Relaxed structures from a DFT study of pyrrole adsorbed on bare monoclinic HfO2(-111)

They can include metastable forms and reference structures, such as a clean host or a free molecule. Learned potentials proposed many of the starting structures, and made any amorphous part.

A slab (C4H5Hf36NO72), relaxed in r2SCAN+rVV10 with the first 36 atoms held:
118
Lattice="11.8704 0 0 -4.9449 11.0328 0 0 0 30" pbc="T T F"
O 7.925 3.174 5
O 2.319 6.852 5
O -3.286 10.529 5
O 10.59 0.415 5.448
O 4.985 4.093 5.448
O -0.62 7.771 5.448
O 4.385 0.5 5.553
O -1.22 4.177 5.553
O 5.045 7.855 5.553
O 8.164 0.628 5.949
Hf 9.442 2.306 5.904
O 2.559 4.306 5.949
Hf 3.837 5.984 5.904
O -3.046 7.983 5.949
Hf -1.768 9.662 5.904
O 1.771 1.988 6.135
O 8.036 5.665 6.135
O 2.431 9.343 6.135
Hf 3.791 2.556 6.16
Hf -1.815 6.234 6.16
Hf 4.451 9.911 6.16
Hf 6.25 0.095 6.445
Hf 0.579 0.316 6.425
Hf 0.645 3.773 6.445
Hf 6.844 3.994 6.425
Hf 6.91 7.45 6.445
Hf 1.239 7.671 6.425
O 5.826 2.099 6.943
O 0.221 5.776 6.943
O 6.486 9.454 6.943
O -0.571 2.208 7.154
O 5.695 5.886 7.154
O 0.089 9.564 7.154
O 8.513 3.061 7.492
O 2.908 6.738 7.492
O -2.697 10.416 7.492
O 3.736 2.899 8.132
O -1.873 6.567 8.129
O 4.394 10.234 8.133
O 6.637 0.175 8.497
O 1.03 3.855 8.5
O 7.295 7.537 8.496
O 0.228 0.259 8.733
O 6.493 3.94 8.732
O 0.888 7.619 8.73
Hf 5.481 2.025 9.031
Hf -0.117 5.705 9.047
Hf 6.147 9.372 9.034
O 4.213 0.432 9.191
O -1.383 4.103 9.226
O 4.875 7.783 9.217
Hf -0.283 2.233 9.27
Hf 5.985 5.916 9.271
Hf 0.369 9.592 9.269
O 9.633 1.665 9.548
Hf 8.539 3.535 9.496
Hf 2.93 7.195 9.503
Hf -2.673 10.897 9.496
O 4.048 5.345 9.575
O -1.57 9.037 9.572
Hf 8.375 0.079 9.736
Hf -2.833 7.432 9.748
Hf 2.761 3.763 9.753
O 1.77 1.843 10.044
O 8.031 5.514 10.048
O 2.42 9.179 10.055
O 7.217 1.914 10.277
O 1.63 5.6 10.278
O -3.989 9.272 10.287
O 4.514 2.884 10.645
O -1.107 6.59 10.623
O 5.186 10.251 10.647
O -0.293 2.603 11.287
O 6.019 6.393 11.281
O 0.404 10.094 11.277
O 8.822 3.553 11.612
O 3.213 7.235 11.645
O -2.389 10.93 11.618
O 2.418 3.684 11.845
O 3.084 11.024 11.823
O -3.165 7.354 11.855
Hf 7.606 1.991 12.328
Hf 7.681 5.45 12.35
Hf 2.082 9.12 12.295
Hf -3.599 9.364 12.339
Hf 1.404 1.782 12.356
Hf 1.992 5.683 12.393
O 0.844 7.472 12.537
Hf 4.469 3.222 12.611
O 6.491 3.781 12.636
O 0.031 5.104 12.573
Hf -1.147 6.87 12.627
Hf 5.126 10.574 12.617
O 0.229 0.105 12.701
Hf -1.203 3.462 12.837
O 6.352 8.823 12.826
O 5.701 1.463 12.851
Hf 5.089 7.136 12.86
Hf -0.542 10.832 12.855
O 9.461 1.581 13.231
O 3.928 5.248 13.197
O -1.745 8.993 13.248
O 3.271 1.678 13.331
O -2.346 5.326 13.345
O 3.92 9.041 13.327
O 0.337 2.652 13.774
O 6.604 6.277 13.778
O 0.992 9.939 13.776
H 0.924 8.77 15.059
H 2.974 7.379 15.216
H 2.149 4.763 15.33
C 1.535 5.65 15.3
C 1.977 6.968 15.274
N 0.909 7.792 15.401
C 0.126 5.706 15.452
C -0.236 7.038 15.464
H -0.539 4.865 15.557
H -1.199 7.505 15.613

A slab (C4H5Hf36NO72), relaxed in r2SCAN+rVV10 with the first 36 atoms held:
118
Lattice="11.8704 0 0 -4.9449 11.0328 0 0 0 30" pbc="T T F"
O 7.925 3.174 5
O 2.319 6.852 5
O -3.286 10.529 5
O 10.59 0.415 5.448
O 4.985 4.093 5.448
O -0.62 7.771 5.448
O 4.385 0.5 5.553
O -1.22 4.177 5.553
O 5.045 7.855 5.553
O 8.164 0.628 5.949
Hf 9.442 2.306 5.904
O 2.559 4.306 5.949
Hf 3.837 5.984 5.904
O -3.046 7.983 5.949
Hf -1.768 9.662 5.904
O 1.771 1.988 6.135
O 8.036 5.665 6.135
O 2.431 9.343 6.135
Hf 3.791 2.556 6.16
Hf -1.815 6.234 6.16
Hf 4.451 9.911 6.16
Hf 6.25 0.095 6.445
Hf 0.579 0.316 6.425
Hf 0.645 3.773 6.445
Hf 6.844 3.994 6.425
Hf 6.91 7.45 6.445
Hf 1.239 7.671 6.425
O 5.826 2.099 6.943
O 0.221 5.776 6.943
O 6.486 9.454 6.943
O -0.571 2.208 7.154
O 5.695 5.886 7.154
O 0.089 9.564 7.154
O 8.513 3.061 7.492
O 2.908 6.738 7.492
O -2.697 10.416 7.492
O 3.733 2.898 8.133
O -1.868 6.569 8.127
O 4.397 10.247 8.131
O 6.637 0.182 8.496
O 1.035 3.856 8.499
O 7.294 7.538 8.494
O 0.228 0.263 8.731
O 6.489 3.94 8.734
O 0.886 7.617 8.734
Hf 5.483 2.026 9.03
Hf -0.108 5.698 9.035
Hf 6.143 9.376 9.033
O 4.214 0.429 9.192
O -1.384 4.104 9.206
O 4.869 7.786 9.198
Hf -0.288 2.236 9.273
Hf 5.979 5.92 9.274
Hf 0.374 9.595 9.274
Hf 8.54 3.537 9.497
Hf 2.927 7.208 9.508
Hf -2.67 10.893 9.495
O 9.641 1.667 9.567
O 4.043 5.35 9.585
O -1.567 9.028 9.58
Hf 8.371 0.076 9.741
Hf -2.842 7.432 9.732
Hf 2.763 3.766 9.758
O 8.033 5.512 10.036
O 2.422 9.192 10.042
O 1.762 1.838 10.052
O 7.221 1.918 10.279
O 1.62 5.598 10.29
O -3.989 9.277 10.276
O 4.508 2.875 10.642
O -1.101 6.562 10.621
O 5.182 10.243 10.646
O -0.274 2.671 11.292
O 6.043 6.442 11.268
O 0.407 10.089 11.281
O 8.84 3.564 11.614
O 3.204 7.264 11.641
O -2.389 10.933 11.618
O 8.037 0 11.831
O 2.403 3.672 11.849
O -3.17 7.361 11.825
Hf 1.428 1.768 12.326
Hf 7.615 2 12.33
Hf 7.679 5.465 12.343
Hf 2.074 9.134 12.341
Hf -3.598 9.363 12.328
Hf 2.03 5.687 12.391
Hf 4.477 3.222 12.606
O 6.502 3.785 12.615
Hf -1.145 6.896 12.582
O 0.854 7.474 12.594
Hf 5.129 10.578 12.617
O 0.225 0.121 12.665
Hf -1.2 3.475 12.85
O 0.064 5.136 12.762
O 6.366 8.838 12.839
O 5.711 1.467 12.86
Hf 5.086 7.147 12.862
Hf -0.521 10.822 12.876
O 4.007 5.246 13.017
O 9.477 1.602 13.234
O -1.738 8.963 13.222
O 3.264 1.672 13.336
O -2.339 5.358 13.328
O 3.936 9.047 13.33
O 0.355 2.639 13.795
O 6.606 6.281 13.774
O 0.987 9.938 13.78
H 1.309 3.714 14.745
H 0.896 6.229 14.947
N 1.993 4.401 15.133
C 1.856 5.772 15.122
C 3.198 4.083 15.675
C 2.998 6.32 15.701
H 3.501 3.05 15.755
H 3.162 7.373 15.874
C 3.846 5.251 16.043
H 4.832 5.317 16.474

A slab (C4H5Hf36NO72), relaxed in r2SCAN+rVV10 with the first 36 atoms held:
118
Lattice="11.8704 0 0 -4.9449 11.0328 0 0 0 30" pbc="T T F"
O 7.925 3.174 5
O 2.319 6.852 5
O -3.286 10.529 5
O 10.59 0.415 5.448
O 4.985 4.093 5.448
O -0.62 7.771 5.448
O 4.385 0.5 5.553
O -1.22 4.177 5.553
O 5.045 7.855 5.553
O 8.164 0.628 5.949
Hf 9.442 2.306 5.904
O 2.559 4.306 5.949
Hf 3.837 5.984 5.904
O -3.046 7.983 5.949
Hf -1.768 9.662 5.904
O 1.771 1.988 6.135
O 8.036 5.665 6.135
O 2.431 9.343 6.135
Hf 3.791 2.556 6.16
Hf -1.815 6.234 6.16
Hf 4.451 9.911 6.16
Hf 6.25 0.095 6.445
Hf 0.579 0.316 6.425
Hf 0.645 3.773 6.445
Hf 6.844 3.994 6.425
Hf 6.91 7.45 6.445
Hf 1.239 7.671 6.425
O 5.826 2.099 6.943
O 0.221 5.776 6.943
O 6.486 9.454 6.943
O -0.571 2.208 7.154
O 5.695 5.886 7.154
O 0.089 9.564 7.154
O 8.513 3.061 7.492
O 2.908 6.738 7.492
O -2.697 10.416 7.492
O 3.737 2.905 8.131
O -1.868 6.579 8.127
O 4.4 10.248 8.131
O 6.639 0.182 8.495
O 1.033 3.854 8.498
O 7.297 7.54 8.495
O 0.231 0.264 8.733
O 6.491 3.941 8.732
O 0.885 7.619 8.735
Hf 5.482 2.025 9.029
Hf -0.116 5.704 9.043
Hf 6.148 9.375 9.033
O 4.209 0.434 9.17
O -1.387 4.103 9.197
O 4.871 7.787 9.197
Hf -0.283 2.238 9.268
Hf 5.982 5.92 9.27
Hf 0.373 9.597 9.272
Hf 8.54 3.539 9.493
Hf 2.929 7.205 9.507
Hf -2.669 10.9 9.498
O 9.643 1.669 9.569
O 4.049 5.347 9.586
O -1.561 9.034 9.598
Hf 8.374 0.081 9.735
Hf -2.833 7.433 9.743
Hf 2.761 3.766 9.751
O 8.03 5.516 10.039
O 2.426 9.191 10.042
O 1.767 1.845 10.054
O 7.218 1.918 10.276
O 1.626 5.595 10.276
O -3.986 9.279 10.282
O 4.508 2.873 10.646
O -1.126 6.542 10.629
O 5.183 10.242 10.647
O -0.262 2.686 11.282
O 6.034 6.432 11.27
O 0.426 10.161 11.261
O 8.833 3.562 11.604
O 3.24 7.244 11.639
O -2.383 10.946 11.624
O 8.041 0.007 11.826
O -3.162 7.368 11.845
O 2.423 3.7 11.851
Hf 7.61 2.003 12.325
Hf 7.686 5.467 12.336
Hf 2.077 9.144 12.303
Hf -3.592 9.373 12.331
Hf 1.416 1.793 12.354
Hf 2.006 5.702 12.379
O 0.838 7.505 12.385
Hf 4.478 3.235 12.606
O 6.495 3.797 12.6
Hf -1.133 6.901 12.617
Hf 5.129 10.582 12.615
O 0.226 0.128 12.663
O 0.067 5.149 12.716
Hf -1.208 3.484 12.827
O 6.367 8.844 12.846
O 5.713 1.484 12.889
Hf 5.098 7.156 12.857
Hf -0.519 10.838 12.864
O 9.47 1.609 13.228
O 3.953 5.263 13.183
O -1.736 8.986 13.233
O 3.268 1.702 13.339
O -2.345 5.336 13.323
O 3.93 9.046 13.324
O 0.315 2.635 13.795
O 6.614 6.282 13.769
O 0.977 9.908 13.758
H 2.447 7.462 15.012
C 1.653 6.739 15.146
H 2.67 4.746 15.23
C 1.792 5.369 15.272
C 0.281 7.046 15.382
H -0.148 8.036 15.398
H 0.373 3.862 15.465
N 0.573 4.849 15.607
C -0.352 5.85 15.656
H -1.389 5.642 15.866

A slab (C4H5Hf36NO72), relaxed in r2SCAN+rVV10 with the first 36 atoms held:
118
Lattice="11.8704 0 0 -4.9449 11.0328 0 0 0 30" pbc="T T F"
O 7.925 3.174 5
O 2.319 6.852 5
O -3.286 10.529 5
O 10.59 0.415 5.448
O 4.985 4.093 5.448
O -0.62 7.771 5.448
O 4.385 0.5 5.553
O -1.22 4.177 5.553
O 5.045 7.855 5.553
O 8.164 0.628 5.949
Hf 9.442 2.306 5.904
O 2.559 4.306 5.949
Hf 3.837 5.984 5.904
O -3.046 7.983 5.949
Hf -1.768 9.662 5.904
O 1.771 1.988 6.135
O 8.036 5.665 6.135
O 2.431 9.343 6.135
Hf 3.791 2.556 6.16
Hf -1.815 6.234 6.16
Hf 4.451 9.911 6.16
Hf 6.25 0.095 6.445
Hf 0.579 0.316 6.425
Hf 0.645 3.773 6.445
Hf 6.844 3.994 6.425
Hf 6.91 7.45 6.445
Hf 1.239 7.671 6.425
O 5.826 2.099 6.943
O 0.221 5.776 6.943
O 6.486 9.454 6.943
O -0.571 2.208 7.154
O 5.695 5.886 7.154
O 0.089 9.564 7.154
O 8.513 3.061 7.492
O 2.908 6.738 7.492
O -2.697 10.416 7.492
O 3.737 2.901 8.127
O -1.865 6.57 8.131
O 4.397 10.26 8.131
O 6.638 0.177 8.498
O 1.031 3.862 8.496
O 7.299 7.537 8.495
O 0.226 0.263 8.732
O 6.49 3.942 8.735
O 0.891 7.62 8.733
Hf 5.489 2.026 9.043
Hf -0.118 5.697 9.033
Hf 6.142 9.38 9.029
O 4.218 0.426 9.197
O -1.394 4.109 9.197
O 4.869 7.789 9.17
Hf -0.284 2.243 9.27
Hf 5.978 5.919 9.272
Hf 0.376 9.593 9.268
Hf 8.534 3.527 9.507
Hf 2.936 7.223 9.498
Hf -2.671 10.894 9.493
O 9.653 1.669 9.585
O 4.044 5.356 9.598
O -1.568 9.024 9.568
Hf 2.772 3.755 9.743
Hf -2.836 7.436 9.735
Hf 8.366 0.088 9.752
O 1.764 1.838 10.039
O 8.031 5.513 10.042
O 2.426 9.2 10.054
O 7.23 1.917 10.276
O 1.618 5.601 10.282
O -3.992 9.273 10.276
O 4.479 2.864 10.629
O -1.082 6.565 10.647
O 5.168 10.228 10.646
O -0.232 2.754 11.27
O 6.03 6.483 11.262
O 0.398 10.04 11.282
O 8.844 3.566 11.639
O 3.221 7.268 11.624
O -2.377 10.916 11.604
O 2.442 3.69 11.845
O -3.169 7.362 11.826
O 8.027 0.022 11.851
Hf 1.42 1.789 12.336
Hf 7.682 5.466 12.304
Hf 2.012 5.695 12.331
Hf -3.601 9.358 12.325
Hf 7.611 2.024 12.379
O 6.443 3.827 12.385
Hf 2.076 9.148 12.354
O 0.229 0.119 12.6
Hf 4.471 3.223 12.617
Hf -1.136 6.904 12.615
Hf 5.138 10.59 12.607
O 5.671 1.47 12.715
O 0.886 7.482 12.663
O 0.101 5.166 12.846
Hf -0.549 10.839 12.827
Hf -1.169 3.478 12.857
Hf 5.085 7.16 12.864
O 6.373 8.839 12.89
O 9.556 1.585 13.184
O 3.869 5.308 13.233
O -1.741 8.964 13.228
O 3.26 1.658 13.323
O -2.336 5.368 13.324
O 3.928 9.056 13.339
O 0.348 2.604 13.769
O 6.582 6.23 13.759
O 0.975 9.989 13.795
H 8.043 3.782 15.011
C 7.25 3.059 15.146
H 8.266 1.066 15.233
C 7.388 1.689 15.275
C 5.877 3.366 15.38
H 5.448 4.357 15.395
H 5.968 0.183 15.47
N 6.169 1.17 15.609
C 5.244 2.171 15.656
H 4.207 1.964 15.866
